Calculated properties

- gaseous Hf(vinyl)4, name: tetravinylhafnium: G0W0@ωB97X-D3(BJ)//ωB97X-D3(BJ) (remark: not checked against measurements) ionization energy of occupied level 1, counted from the highest, degenerate levels grouped 9.6 eV, ionization energy of occupied level 2, counted from the highest, degenerate levels grouped 9.9 eV, ionization energy of occupied level 3, counted from the highest, degenerate levels grouped 10.4 eV, ionization energy of occupied level 4, counted from the highest, degenerate levels grouped 10.7 eV, ionization energy of occupied level 5, counted from the highest, degenerate levels grouped 13.6 eV, ionization energy of occupied level 6, counted from the highest, degenerate levels grouped 13.9 eV
- gaseous PCl4, name: phosphorus tetrachloride: G0W0@ωB97X-D3(BJ)//ωB97X-D3(BJ) (remark: not checked against measurements) ionization energy of occupied level 1, counted from the highest, degenerate levels grouped 9.0 eV, ionization energy of occupied level 2, counted from the highest, degenerate levels grouped 11.8 eV, ionization energy of occupied level 3, counted from the highest, degenerate levels grouped 12.1 eV, ionization energy of occupied level 4, counted from the highest, degenerate levels grouped 12.4 eV, ionization energy of occupied level 5, counted from the highest, degenerate levels grouped 12.7 eV, ionization energy of occupied level 6, counted from the highest, degenerate levels grouped 13.2 eV
- gaseous SiF2(SMe), name: difluoro(methanethiolato)silicon: G0W0@ωB97X-D3(BJ)//ωB97X-D3(BJ) (remark: not checked against measurements) ionization energy of occupied level 1, counted from the highest, degenerate levels grouped 9.1 eV, ionization energy of occupied level 2, counted from the highest, degenerate levels grouped 10.1 eV, ionization energy of occupied level 3, counted from the highest, degenerate levels grouped 10.4 eV, ionization energy of occupied level 4, counted from the highest, degenerate levels grouped 12.1 eV, ionization energy of occupied level 5, counted from the highest, degenerate levels grouped 12.6 eV, ionization energy of occupied level 6, counted from the highest, degenerate levels grouped 13.7 eV
- gaseous BMe2(NiPr2), name: (diisopropylamino)dimethylborane: G0W0@ωB97X-D3(BJ)//ωB97X-D3(BJ) ionization energy of occupied level 1, counted from the highest, degenerate levels grouped 9.0 eV, ionization energy of occupied level 2, counted from the highest, degenerate levels grouped 10.6 eV, ionization energy of occupied level 3, counted from the highest, degenerate levels grouped 11.3 eV, ionization energy of occupied level 4, counted from the highest, degenerate levels grouped 11.8 eV, ionization energy of occupied level 5, counted from the highest, degenerate levels grouped 12.2 eV, ionization energy of occupied level 6, counted from the highest, degenerate levels grouped 12.4 eV
- gaseous InH2(NEtMe), name: (ethylmethylamido)dihydridoindium: G0W0@ωB97X-D3(BJ)//ωB97X-D3(BJ) ionization energy of occupied level 1, counted from the highest, degenerate levels grouped 8.1 eV
- gaseous Ru(CO)3(NMe3), name: tricarbonyl(trimethylamine)ruthenium: G0W0@ωB97X-D3(BJ)//ωB97X-D3(BJ) (remark: not checked against measurements) ionization energy of occupied level 1, counted from the highest, degenerate levels grouped 7.4 eV, ionization energy of occupied level 2, counted from the highest, degenerate levels grouped 8.2 eV, ionization energy of occupied level 3, counted from the highest, degenerate levels grouped 9.1 eV, ionization energy of occupied level 4, counted from the highest, degenerate levels grouped 11.1 eV, ionization energy of occupied level 5, counted from the highest, degenerate levels grouped 13.8 eV, ionization energy of occupied level 6, counted from the highest, degenerate levels grouped 13.9 eV
- gaseous In(OH), name: hydroxoindium: G0W0@ωB97X-D3(BJ)//ωB97X-D3(BJ) ionization energy of occupied level 1, counted from the highest, degenerate levels grouped 9.1 eV
- gaseous PF3, name: phosphorus trifluoride: G0W0@ωB97X-D3(BJ)//ωB97X-D3(BJ) ionization energy of occupied level 1, counted from the highest, degenerate levels grouped 12.2 eV, ionization energy of occupied level 2, counted from the highest, degenerate levels grouped 15.9 eV, ionization energy of occupied level 3, counted from the highest, degenerate levels grouped 16.4 eV, ionization energy of occupied level 4, counted from the highest, degenerate levels grouped 17.5 eV, ionization energy of occupied level 5, counted from the highest, degenerate levels grouped 18.6 eV, ionization energy of occupied level 6, counted from the highest, degenerate levels grouped 19.5 eV
- gaseous PhCOOH, name: benzoic acid: G0W0@ωB97X-D3(BJ)//ωB97X-D3(BJ) ionization energy of occupied level 1, counted from the highest, degenerate levels grouped 9.6 eV, ionization energy of occupied level 2, counted from the highest, degenerate levels grouped 10.8 eV, ionization energy of occupied level 3, counted from the highest, degenerate levels grouped 12.0 eV, ionization energy of occupied level 4, counted from the highest, degenerate levels grouped 12.6 eV, ionization energy of occupied level 5, counted from the highest, degenerate levels grouped 12.9 eV, ionization energy of occupied level 6, counted from the highest, degenerate levels grouped 13.0 eV
- gaseous SiF3(OCH2CF3), name: trifluoro(2,2,2-trifluoroethoxy)silane: G0W0@ωB97X-D3(BJ)//ωB97X-D3(BJ) ionization energy of occupied level 1, counted from the highest, degenerate levels grouped 12.9 eV, ionization energy of occupied level 2, counted from the highest, degenerate levels grouped 13.6 eV, ionization energy of occupied level 3, counted from the highest, degenerate levels grouped 15.6 eV, ionization energy of occupied level 4, counted from the highest, degenerate levels grouped 15.9 eV, ionization energy of occupied level 5, counted from the highest, degenerate levels grouped 16.1 eV, ionization energy of occupied level 6, counted from the highest, degenerate levels grouped 16.5 eV
- gaseous Se(OiPr)2, name: diisopropoxoselenium: G0W0@ωB97X-D3(BJ)//ωB97X-D3(BJ) ionization energy of occupied level 1, counted from the highest, degenerate levels grouped 8.5 eV, ionization energy of occupied level 2, counted from the highest, degenerate levels grouped 10.4 eV, ionization energy of occupied level 3, counted from the highest, degenerate levels grouped 10.5 eV, ionization energy of occupied level 4, counted from the highest, degenerate levels grouped 11.8 eV, ionization energy of occupied level 5, counted from the highest, degenerate levels grouped 11.8 eV, ionization energy of occupied level 6, counted from the highest, degenerate levels grouped 12.9 eV
- gaseous GeOI2, name: diiodooxogermanium: G0W0@ωB97X-D3(BJ)//ωB97X-D3(BJ) ionization energy of occupied level 1, counted from the highest, degenerate levels grouped 10.2 eV, ionization energy of occupied level 2, counted from the highest, degenerate levels grouped 10.5 eV, ionization energy of occupied level 3, counted from the highest, degenerate levels grouped 10.5 eV, ionization energy of occupied level 4, counted from the highest, degenerate levels grouped 10.8 eV, ionization energy of occupied level 5, counted from the highest, degenerate levels grouped 11.0 eV, ionization energy of occupied level 6, counted from the highest, degenerate levels grouped 11.9 eV
- gaseous AlCl(OtBu), name: (tert-butoxo)chloroaluminium: G0W0@ωB97X-D3(BJ)//ωB97X-D3(BJ) (remark: not checked against measurements) ionization energy of occupied level 1, counted from the highest, degenerate levels grouped 8.7 eV, ionization energy of occupied level 2, counted from the highest, degenerate levels grouped 10.7 eV, ionization energy of occupied level 3, counted from the highest, degenerate levels grouped 12.0 eV, ionization energy of occupied level 4, counted from the highest, degenerate levels grouped 12.0 eV, ionization energy of occupied level 5, counted from the highest, degenerate levels grouped 12.7 eV, ionization energy of occupied level 6, counted from the highest, degenerate levels grouped 13.3 eV
- gaseous RuH, name: ruthenium monohydride: G0W0@ωB97X-D3(BJ)//ωB97X-D3(BJ) (remark: not checked against measurements) ionization energy of occupied level 1, counted from the highest, degenerate levels grouped 7.6 eV, ionization energy of occupied level 2, counted from the highest, degenerate levels grouped 7.9 eV, ionization energy of occupied level 3, counted from the highest, degenerate levels grouped 9.3 eV, ionization energy of occupied level 4, counted from the highest, degenerate levels grouped 10.0 eV, ionization energy of occupied level 5, counted from the highest, degenerate levels grouped 10.3 eV, ionization energy of occupied level 6, counted from the highest, degenerate levels grouped 11.3 eV
- gaseous SnH3(OSiMe3), name: trihydrido(trimethylsiloxo)tin: G0W0@ωB97X-D3(BJ)//ωB97X-D3(BJ) ionization energy of occupied level 1, counted from the highest, degenerate levels grouped 10.1 eV
- gaseous SiH3(dmp), name: (3-dimethylaminopropyl)silane: G0W0@ωB97X-D3(BJ)//ωB97X-D3(BJ) ionization energy of occupied level 1, counted from the highest, degenerate levels grouped 8.7 eV, ionization energy of occupied level 2, counted from the highest, degenerate levels grouped 10.7 eV, ionization energy of occupied level 3, counted from the highest, degenerate levels grouped 11.4 eV, ionization energy of occupied level 4, counted from the highest, degenerate levels grouped 11.7 eV, ionization energy of occupied level 5, counted from the highest, degenerate levels grouped 12.2 eV, ionization energy of occupied level 6, counted from the highest, degenerate levels grouped 12.5 eV
- gaseous TiCp(OH)2, name: (cyclopentadienyl)dihydroxotitanium: G0W0@ωB97X-D3(BJ)//ωB97X-D3(BJ) (remark: not checked against measurements) ionization energy of occupied level 1, counted from the highest, degenerate levels grouped 7.1 eV, ionization energy of occupied level 2, counted from the highest, degenerate levels grouped 9.2 eV, ionization energy of occupied level 3, counted from the highest, degenerate levels grouped 9.4 eV, ionization energy of occupied level 4, counted from the highest, degenerate levels grouped 11.0 eV, ionization energy of occupied level 5, counted from the highest, degenerate levels grouped 11.3 eV, ionization energy of occupied level 6, counted from the highest, degenerate levels grouped 11.8 eV
- gaseous MoHCl2, name: dichlorohydridomolybdenum: G0W0@ωB97X-D3(BJ)//ωB97X-D3(BJ) (remark: not checked against measurements) ionization energy of occupied level 1, counted from the highest, degenerate levels grouped 9.1 eV, ionization energy of occupied level 2, counted from the highest, degenerate levels grouped 9.6 eV, ionization energy of occupied level 3, counted from the highest, degenerate levels grouped 9.9 eV, ionization energy of occupied level 4, counted from the highest, degenerate levels grouped 11.9 eV, ionization energy of occupied level 5, counted from the highest, degenerate levels grouped 12.1 eV, ionization energy of occupied level 6, counted from the highest, degenerate levels grouped 12.3 eV
- gaseous TiCp(NH2)3, name: triamido(cyclopentadienyl)titanium: G0W0@ωB97X-D3(BJ)//ωB97X-D3(BJ) (remark: not checked against measurements) ionization energy of occupied level 1, counted from the highest, degenerate levels grouped 8.5 eV, ionization energy of occupied level 2, counted from the highest, degenerate levels grouped 9.0 eV, ionization energy of occupied level 3, counted from the highest, degenerate levels grouped 9.4 eV, ionization energy of occupied level 4, counted from the highest, degenerate levels grouped 9.6 eV, ionization energy of occupied level 5, counted from the highest, degenerate levels grouped 12.0 eV, ionization energy of occupied level 6, counted from the highest, degenerate levels grouped 12.1 eV
- gaseous Si(OH)(OEt)2, name: diethoxo(hydroxo)silicon: G0W0@ωB97X-D3(BJ)//ωB97X-D3(BJ) (remark: not checked against measurements) ionization energy of occupied level 1, counted from the highest, degenerate levels grouped 7.9 eV, ionization energy of occupied level 2, counted from the highest, degenerate levels grouped 10.8 eV, ionization energy of occupied level 3, counted from the highest, degenerate levels grouped 11.3 eV, ionization energy of occupied level 4, counted from the highest, degenerate levels grouped 11.5 eV, ionization energy of occupied level 5, counted from the highest, degenerate levels grouped 11.8 eV, ionization energy of occupied level 6, counted from the highest, degenerate levels grouped 12.7 eV
- gaseous SeOF, name: fluorooxoselenium: G0W0@ωB97X-D3(BJ)//ωB97X-D3(BJ) (remark: not checked against measurements) ionization energy of occupied level 1, counted from the highest, degenerate levels grouped 10.0 eV, ionization energy of occupied level 2, counted from the highest, degenerate levels grouped 12.4 eV, ionization energy of occupied level 3, counted from the highest, degenerate levels grouped 12.8 eV, ionization energy of occupied level 4, counted from the highest, degenerate levels grouped 12.8 eV, ionization energy of occupied level 5, counted from the highest, degenerate levels grouped 13.9 eV, ionization energy of occupied level 6, counted from the highest, degenerate levels grouped 14.3 eV
- gaseous SbH2(NMe2), name: (dimethylamido)dihydridoantimony: G0W0@ωB97X-D3(BJ)//ωB97X-D3(BJ) ionization energy of occupied level 1, counted from the highest, degenerate levels grouped 8.6 eV
- gaseous HfCl3(StBu), name: (tert-butanethiolato)trichlorohafnium: G0W0@ωB97X-D3(BJ)//ωB97X-D3(BJ) (remark: not checked against measurements) ionization energy of occupied level 1, counted from the highest, degenerate levels grouped 9.6 eV, ionization energy of occupied level 2, counted from the highest, degenerate levels grouped 10.4 eV, ionization energy of occupied level 3, counted from the highest, degenerate levels grouped 11.7 eV, ionization energy of occupied level 4, counted from the highest, degenerate levels grouped 11.9 eV, ionization energy of occupied level 5, counted from the highest, degenerate levels grouped 12.1 eV, ionization energy of occupied level 6, counted from the highest, degenerate levels grouped 12.5 eV
- gaseous P(SH)3, name: tris(sulfanyl)phosphine: G0W0@ωB97X-D3(BJ)//ωB97X-D3(BJ) ionization energy of occupied level 1, counted from the highest, degenerate levels grouped 8.9 eV, ionization energy of occupied level 2, counted from the highest, degenerate levels grouped 10.2 eV, ionization energy of occupied level 3, counted from the highest, degenerate levels grouped 10.6 eV, ionization energy of occupied level 4, counted from the highest, degenerate levels grouped 12.6 eV, ionization energy of occupied level 5, counted from the highest, degenerate levels grouped 14.6 eV, ionization energy of occupied level 6, counted from the highest, degenerate levels grouped 14.7 eV